DFT results

monoclinic HfO2 in P21/c, Ir on Hf's site, net spin 0 μB at charge -5 and 1 μB at charge -6, in a metastable form at charge -5 by DFT (r2SCAN) (remark: the same atoms are lower as another defect; an unsure charge correction; one charge would lose its carrier to a band; from an extrapolated curve; such values missed their lab check) → reorganisation energy λ for q = -6, starting at the q = -5 equilibrium geometry 1.33 eV, Huang–Rhys S of the final charge state -6 after a vertical transition at the geometry of charge state -5 53
β-Si$_3$N$_4$, V$_{Si}$–V$_{N}$, N site, CN = 3 (Si), d$_{avg}$ = 1.73 Å, M = 1 μB (q = -2), 0 μB (q = -3) by hybrid DFT (HSE06) (remark: one charge is never the lowest (negative U); such values missed their lab check) → reorganisation energy λ for q = -2, starting at the q = -3 equilibrium geometry 0.70 eV, Huang–Rhys S of the final charge state -2 after a vertical transition at the geometry of charge state -3 11, effective phonon energy at charge -2, -2/-3 configuration coordinate 51 meV, reorganisation energy λ for q = -3, starting at the q = -2 equilibrium geometry 0.88 eV, Huang–Rhys S of the final charge state -3 after a vertical transition at the geometry of charge state -2 14, effective phonon energy at charge -3, -2/-3 configuration coordinate 56 meV
diamond cubic Si, H$_{i}$–Pd$_{Si}$, net spin moment: 1 μB for charge 0, 0 μB for charge -1 by DFT (r2SCAN) (remark: the spin is unsure; such values missed their lab check) → reorganisation energy λ for q = 0, starting at the q = -1 equilibrium geometry 0.14 eV, reorganisation energy λ for q = -1, starting at the q = 0 equilibrium geometry 0.14 eV
low quartz (SiO$_2$), H$_{i}$–F$_{i}$, total magnetization (μB): 1 for q = +1, 0 for q = 0, metastable minimum for q = +1 by hybrid DFT (HSE06) (remark: one charge would lose its carrier to a band; from an extrapolated curve; such values missed their lab check) → reorganisation energy λ for q = +1, starting at the q = 0 equilibrium geometry 1.00 eV, Huang–Rhys S of the final charge state +1 after a vertical transition at the geometry of charge state 0 31
hexagonal GaN, V$_{N}$–Si$_{Ga}$, net spin moment: 0 μB for charge +2, 1 μB for charge +1 by HISS (remark: the pair isn't bound at some charges; such values missed their lab check) → reorganisation energy λ for q = +2, starting at the q = +1 equilibrium geometry 0.73 eV, Huang–Rhys S of the final charge state +2 after a vertical transition at the geometry of charge state +1 24, effective phonon energy at charge +2, +2/+1 configuration coordinate 27 meV, reorganisation energy λ for q = +1, starting at the q = +2 equilibrium geometry 0.73 eV, Huang–Rhys S of the final charge state +1 after a vertical transition at the geometry of charge state +2 23, effective phonon energy at charge +1, +2/+1 configuration coordinate 28 meV
4H-SiC, Ta$_{i}$ center, net spin moment: 0 μB for charge +1, 1 μB for charge 0 by DFT (r2SCAN) (remark: a lower electronic state was found; such values missed their lab check) → reorganisation energy λ for q = +1, starting at the q = 0 equilibrium geometry 0.57 eV, Huang–Rhys S of the final charge state +1 after a vertical transition at the geometry of charge state 0 21, effective phonon energy at charge +1, +1/0 configuration coordinate 23 meV, reorganisation energy λ for q = 0, starting at the q = +1 equilibrium geometry 0.43 eV, Huang–Rhys S of the final charge state 0 after a vertical transition at the geometry of charge state +1 11, effective phonon energy at charge 0, +1/0 configuration coordinate 33 meV